α-cristobalite SiO2(101) surface with 4.9 single silanol groups per nm², band of the bend of OH bonded to Si (the lower in wavenumber of 2 such; one mode per cell) at the reacting site after the step O-HfI3* + H2S → O-HfI2(SH)* + HI (earlier: HfI4 binds at O-H and loses I as HI), cell area 1.6 nm²; r2SCAN+rVV10 (remark: not checked against measurements; the product may have lower forms); IR intensity per cell with the field normal to the surface 88 km/mol
F-terminated Si0.5Ge0.5(100)-(2×1) surface with one F per dimer atom, etch step F(g) → F (on the site's own Ge), with the surface's Ge-Si and Ge-F parted, and Si-F formed (the first reaction of F• near the Ge-Si back bond of (*Si)GeF3; once the site has reacted with 2 F2), at a site where one Ge atom starts bonded to F at 1.70, F at 1.75, F at 1.75, F at 2.28, Si at 2.37 Å, 1.22 nm² cell; HSE06-D3(BJ)//r2SCAN+rVV10 (remark: not checked against measurements; one random arrangement of the alloy); energy change from the separated reactants to the product -3.43 eV
wurtzite AlN [P63mc], C on N's site next to C on N's site, charge +1, spin 1/2, about Cs symmetry, nucleus: Al with 3 N at 1.86 to 1.91 Å and 1 C at 2.16 Å, 2.16 Å from the atom with the most spin, mean of 2 alike; HSE06 (remark: this charge is never the stable one; the isotropic part lacks core polarization); isotropic component of the aluminum-27 hyperfine interaction 71.4 MHz; b(²⁷Al) = (A∥ − A_iso)/2 9.22 MHz
amorphous Ga-Zn mixed oxide with a molar Ga-to-Zn ratio of 1:5, O atom (neighbours Zn at 1.95 Å (which has 4 O), Zn at 1.95 Å (4 O), Zn at 1.96 Å (4 O), Zn at 2.05 Å (4 O)), quenched sample no. 4, free of defects, convolved with a 1 eV broadening function, energies calibrated on the observed peak of ZnO; LAK with a full core hole on r2SCAN geometries (remark: not checked against measurements; a learned potential made the glass); O K-edge absorption cross section at the 1st of 2 peaks 1.12 Mb; absolute height of the 2nd of 2 peaks in the oxygen K-edge absorption spectrum 1.06 Mb
amorphous In-Ga mixed oxide with a molar In-to-Ga ratio of 1:2, O atom (bonded to 1 In and 2 Ga; 3.39 Å from the defect) at an O vacancy holding two H (charge 0; as two H on metals; the missing O was bonded to 1 In and 2 Ga; nearest metals Ga at 2.0 Å, Ga at 2.2 Å, In at 2.3 Å, Ga at 2.8 Å and Ga at 3.5 Å); r2SCAN (remark: such values missed their lab check; a learned potential made the glass); NQCC C_Q for ¹⁷O 4.79 MHz; EFG tensor asymmetry 0.68
surface-fluorinated bixbyite In2O3(111) (F coverage: 3.4 atoms/nm²), reaction In(OCH3)* + F* + CH3OH(g) → In(OCH3)2* + HF(g) at a top In atom (originally bonded to 3 O and 3 F), 1.78 nm² surface cell; ωB97M-V//r2SCAN+rVV10 (remark: not checked against measurements); ligand-uptake reaction energy 0.11 eV
the reaction CH3OH* → CH2OH* + H* on Al/Cu-terminated θ-CuAl2(101); r2SCAN+rVV10//rev-vdW-DF2 (remark: not checked against measurements); ΔEr (each adsorbed species calculated separately) 0.16 eV
one C atom replacing Si in the vicinity of the Al2O3/4H-SiC(0001) interface, Si-face (0001) 4H-SiC/Al2O3 interface 1, 1.0 Å into the 4H-SiC, 3C+1O coordination; HISS (remark: one site in one model; shallow levels aren't counted; includes a wider rearrangement of the stack); stable charge state q at EF = EV (4H-SiC) 2 e; defect charge state with the Fermi level at the conduction band edge of 4H-SiC -2 e
gallium mononitride, Ir on the Ga site, charge +1, spin 1/2, about Cs symmetry, nucleus: N with 3 Ga at 1.94 to 1.99 Å and 1 Ir at 1.99 Å, 1.99 Å from the atom with the most spin, mean of 2 alike; HSE06; isotropic part of the nitrogen-14 hyperfine tensor 16.5 MHz; ¹⁴N anisotropic hyperfine constant b (A∥ = a + 2b) 6.62 MHz; ¹⁴N NQCC 1.16 MHz; asymmetry parameter of the electric-field-gradient (EFG) tensor 0.29; net spin within the atom's Voronoi cell 0.120 electrons; net s-electron spin within the atom's projector augmented-wave sphere 0.006 electrons
alpha-Al2O3 [R-3c], Y on Al's site next to a vacancy of O, charge +2, atom: Y with 8 O at 2.08 to 3.03 Å, part of the defect; PBEsol ΔSCF on r2SCAN geometries (remark: such values missed their lab check, which had only other elements); Y 3d binding energy minus that of yttrium substituting for aluminum in charge state 0 2.02 eV
interstitial O in amorphous In-Ga-Zn oxide (In:Ga:Zn = 5:1:6); HISS (remark: a learned potential made the glass; not checked against measurements; it may sooner change its charge at some sites; a lower hop is often missed); standard deviation over sites of the lowest single-hop barrier (charge -2, the spare oxide ion moves on) 0.42 eV
SiO2/Si(001) (model 3), Si dangling bond (backed by three Si, a centre of the Pb family) with added OH near the interface, 0.9 Å on the silicon side of interface no. 1; HISS (remark: one site in one model; one charge is only metastable; a lower structure may be missing; the passivant also bonds to other atoms; includes a wider rearrangement of the stack; its rebonding leaves an atom further out short of a bond; its depth differs with its charge; the same calculation in HSE06 missed its lab check); thermodynamic charge-state transition energy (+2/0) from the top of the silicon valence band -0.66 eV; thermodynamic charge-state transition energy (+1/0) from the top of the silicon valence band -1.25 eV
Al1 Ir1 [Pm-3m], Ag diffusion by exchange with a vacancy, replacing aluminum, with an aluminum-site vacancy as its partner; optB86b-vdW on r2SCAN geometries (remark: not checked against measurements; activation energies built on it missed their lab check); barrier to long-range 3D migration 2.47 eV; energy of the highest solute–vacancy exchange transition state above the lowest-energy solute–vacancy pair 2.47 eV
gas-phase abstraction Rh(EtCp)(cod) + H → Rh(cyclo[CH2CH2CHCHCH2CHCHCH])(EtCp) + H2, cod: 1,5-cyclooctadiene; transition-state theory with Eckart tunneling on ωB97M-V//ωB97X-D3(BJ) (remark: not checked against measurements); log10 k at 100 °C (high-pressure limit, k in cm³ molecule⁻¹ s⁻¹) -13.0; log10 k at 200 °C (high-pressure limit, k in cm³ molecule⁻¹ s⁻¹) -12.5; log10 k at 300 °C (high-pressure limit, k in cm³ molecule⁻¹ s⁻¹) -12.2; log10 k at 400 °C (high-pressure limit, k in cm³ molecule⁻¹ s⁻¹) -12.0
a Si vacancy near the interface of HfO2/SiO2 on Si(110), 2.8 Å into the Si from interface 1, the upper (110) face of Si against SiO2, at a site bonded to 4 Si; HSE06 (remark: one site in one model; a metastable level; includes a wider rearrangement of the stack; not converged with the cell's size; this method missed its lab check); thermodynamic charge-state transition energy (+2/+1) from the top of the silicon valence band 0.05 eV; trap depth below the Si conduction band, +2/+1 transition 1.07 eV; (+2/+1) charge transition level above the a-SiO2 VBM 3.60 eV; E_CBM(a-SiO2) − ε(+2/+1) 3.87 eV; (+2/+1) charge transition level above the a-HfO2 VBM 2.91 eV; E_CBM(a-HfO2) − ε(+2/+1) 2.64 eV
the second transition state in the aqueous cleavage of the Zr-O bond of Zr(OH)3-OSi(OH)3 (a cluster model of a silicate of Zr) by HF with H3O⁺, 3 further explicit waters, etchant at 1 mol/L, its parts already together, a path on which the metal first binds the new group; at this point: 3 H transfers; ωB97M-V/SMD//B3LYP-D4; Zr-O Wiberg bond order (bond to the leaving group) 0.40; IAO-derived charge of the zirconium center 1.78 e; IAO charge q(O) of the leaving atom -0.93 e
amorphous InGaZnO_x (In/Ga/Zn molar ratio 2/1/3), Zn atom (bonded to 4 O; to 5 O without the defect; 3.06 Å from the defect) at an O vacancy (charge 0; the missing O was bonded to 2 In and 2 Zn; nearest metals In at 1.3 Å, Zn at 2.1 Å, In at 2.4 Å, Zn at 3.1 Å and Zn at 3.1 Å); r2SCAN (remark: not checked against measurements; a learned potential made the glass; with the core hole its sign may differ); ΔEB(Zn 1s, initial state) with respect to the pristine-film Zn average 0.57 eV; change in the atom's initial-state Zn 1s binding energy on introducing the defect 0.55 eV
VN [P-6m2], Bi on V's site, rich limits set by the pure elements or spontaneous vacancies, ignoring other compounds; r2SCAN (remark: not checked against measurements); defect formation energy of dissolved Bi, V-rich chemical potentials, bulk Bi reference 9.87 eV; defect formation energy of dissolved Bi, N-rich chemical potentials, bulk Bi reference 7.16 eV
β-gallium sesquioxide [C2/m], K on the Ga site, charge +2, spin 2, on the Ga site with 4 O at a mean 1.84 Å, about C1 symmetry, nucleus: O with 2 Ga at 1.97 to 1.99 Å and 1 K at 2.23 Å, with the most spin; r2SCAN on HSE06 geometries (remark: a lower, rearranged state exists; the ground state is unsure); ¹⁷O quadrupolar coupling constant CQ -12.5 MHz; net spin within the atom's Voronoi cell 0.812 electrons
the aqueous cleavage of the Ga-O bond of GaF2(H2O)-OGa(OH)2(H2O) (a cluster model of Ga2O3) by HF with H3O⁺, 3 further explicit waters, etchant at 1 mol/L, its parts already together, a path on which the metal first binds the new group; LC-ωPBE-D3(BJ)/SMD//B3LYP-D4 (remark: this method missed its lab check; the change with temperature is unreliable; the metal has fewer neighbors than in many solids, so may react far more easily than its film; the metal may hold too few waters; ωB97M-V's barriers on metals are below measured ones; forms with a further bridge, which can be much lower, were left out); log10 of the reaction rate per bond in 1/s from the Eyring equation at 80 °C with the preassociated etchant complex at 1 M 6.0
amorphous TiSi2O6, one NH3 molecule, at one cell's lowest site, centred 2.42 Å from the nearest atom of the undisturbed glass, closest contact H to O 2.17 Å; r2SCAN+rVV10 (remark: not checked against measurements; a learned potential made the glass; bonds of the glass change); incorporation energy relative to the isolated gas species (negative if bound) -1.26 eV; zero-point energy correction to the solution energy 0.13 eV
surface reaction WOF4(ad) → WOF3(ad) + F(ad) on the Si termination of tetragonal WSi2(112) in the presence of preadsorbed Si (14.5 atoms per nm²), surface cell area 1.24 nm²; r2SCAN+rVV10//rev-vdW-DF2 (remark: the same calculation in rev-vdW-DF2 missed its lab check on clean surfaces' barriers; the search may have missed a lower arrangement of the layer); Ea,app (from the gas-phase reactant) -0.46 eV
inward Si diffusion at Pt(111), Si at 2.1 at./nm², from its strongest binding site on the surface to its strongest within 2.15 Å below it; rev-vdW-DF2 (remark: not checked against measurements; a lower route may have been missed; the saddle leads to a state with a displaced host atom); overall classical barrier height (ZPE excluded) 0.93 eV; barrier zero-point correction ΔZPE 0 eV; ν0(300 °C) 3.3e+12 s⁻¹
niobium disilicide [P6_222], P_i migration, migration through the Si site with P kicking out its occupant, in the [001] direction of maximum diffusivity, 1 bar P2 atmosphere, extrapolated from infinite dilution without compound formation; r2SCAN + harmonic transition-state theory (remark: not checked against measurements; one saddle of the network is mostly a move of host atoms, with an assumed prefactor); log₁₀ of the permeability Φ (atoms m⁻¹ s⁻¹) at 100 °C -21.7; log₁₀ of the permeability Φ (atoms m⁻¹ s⁻¹) at 400 °C -4.5; log₁₀ of the permeability Φ (atoms m⁻¹ s⁻¹) at 800 °C 3.5
bare Pd(111) surface, C atom (bonded to O and 2 C, and to Pd of the surface; C-O 1.35 Å, C-C 1.43 to 1.52 Å, C-surface Pd 2.16 Å) of intact adsorbed hexafluoroacetylacetone (enol), 0.95 nm⁻² coverage; r2SCAN on r2SCAN+rVV10 geometries; ground-state q_Bader(C) 0.59 e; final-state Bader charge of C, including the core-hole charge -0.47 e; gain in QTAIM electron population of the adsorbate due to the core hole (exaggerates the charge transfer) 0.90
CH3OH on the Hf/N-terminated (100) surface of HfN; optB88-vdW//rev-vdW-DF2 (remark: the same calculation in rev-vdW-DF2 missed its lab check); ΔE_ads (negative for stable adsorption) -0.96 eV; formation energy relative to CH4(g), H2O(g) and H2(g) 0.19 eV
carbon [P6_3/mmc], graphitic phase, sheared on the (10-10) plane in the [-12-10] direction, remaining stresses zero; r2SCAN+rVV10 (remark: past the first instability in r2SCAN+rVV10); relative volume change at 1.4% shear strain 0.0 %; relative volume change at 3.5% shear strain 0.0 %; relative volume change at 7% shear strain 0.1 %; relative volume change at 10.5% shear strain 0.2 %; relative volume change at 14% shear strain 0.5 %; relative volume change at 17.5% shear strain 0.4 %
baddeleyite-type hafnium(IV) oxide, Mn on the Hf site, charge state -2, 5 unpaired electrons, free-carrier scattering neglected, defect concentration 1 × 10²⁰ cm⁻³, directionally averaged; r2SCAN + T-matrix and Boltzmann transport (remark: this method missed its lab check on dopants that give free carriers; leaves out scattering by the defect's spin or reorientation; the host's anharmonic force constants fit less well than usual); κ_lat at room temperature with the defects modeled as pure mass disorder 12.4 W/(m·K)
HF* + * → F* + H* on Co/Si-terminated CoSi2(110), with * a surface site; RPBE//rev-vdW-DF2; Ea from the adsorbed reactant 0.56 eV; Ea,app (from the gas-phase reactant) 0.51 eV
N2H4 adsorbed on Mo(321) precovered with 2.7 CH2CHCH2 per nm², 1.11 nm² cell; rev-vdW-DF2 (remark: the layer rearranges into a higher form than its reference, and a lower one may exist); minimum adsorbate–surface N–Mo distance 2.28 angstrom; longest N-H bond length in the adsorbate 1.04 angstrom; N–N bond length in the adsorbate 1.47 angstrom
hydroxylated wurtzite ZnO(0001), with 5.6 bridging OH per nm², Cl atom (in Cl2HSi; bonded to Si; Cl-Si 2.04 Å) of reacted SiHCl3 (split into Cl2HSi (on O) and Cl (on Zn)), coverage 0.92 per nm²; PBEsol ΔSCF on r2SCAN+rVV10 geometries (remark: not checked against measurements; the slab has an unscreened polarization field; other products may be lower); Cl 2p3/2 binding energy shift relative to Cl bonded to Si in gas-phase SiHCl3 -3.20 eV
amorphous InGaZnO4, Zn atom (neighbours O at 1.91, 1.97, 1.98 and 2.02 Å; nearest metal Zn at 2.98 Å; 3.57 Å from the defect) at an O vacancy holding one H (charge 0; as H on metal; the missing O was bonded to 2 Ga and 2 Zn; nearest metals Zn at 1.7 Å, Zn at 2.0 Å, Ga at 2.2 Å, Ga at 2.4 Å and Zn at 3.4 Å); LAK on r2SCAN geometries (remark: a learned potential made the glass; this form is never the stable one in HSE06); s-channel spin population in the atom's projector augmented-wave sphere 0.003 electrons; p-electron spin moment of the atom within its PAW sphere 0.004 electrons; d spin density integrated over the atom's PAW sphere 0.003 electrons